{"compound": "MgIn2SeS3", "space_group": "P1", "method": "r²SCAN", "static k value": 8.2}